crystal, system, method, remark, ionization energy [eV]
HfTiS2Se2, "freestanding sheet, strained +0.8% along both in-plane axes", HSE03, -, 6.12
gallium selenide GaSe, "freestanding sheet, cell parameters taken from GaTe", PBE+D3(BJ), -, 5.73
molybdenum oxide MoO3, "freestanding sheet, strained +1% along both in-plane axes", DFT-PBEsol, -, 8.55
WSSe, freestanding sheet, DFT-PBE, doubtful, 5.06
NiClI, "freestanding sheet, strained +0.5% along both in-plane axes", vdW-DF2, doubtful, 6.65
HgGeTe2, "freestanding sheet, strained +1.2% along both in-plane axes", RPBE, doubtful, 5.29
Ge4Te3S, freestanding sheet, PBE+rVV10L, -, 4.32
CrMoO6, "sheet, -1% biaxial strain in its plane", LDA+U, doubtful, 8.62
GeSnS2Se2, sheet, PBE+D3(BJ), -, 5.79
MoTe2, "sheet, -0.5% biaxial strain in its plane", DFT (r2SCAN), -, 5.05
HfZrSe4, "sheet, +3% uniaxial strain along a shortest lattice vector, other dimensions held", rVV10, -, 5.53
tin chromium telluride SnCrTe3, freestanding sheet, DFT-PBEsol, -, 4.83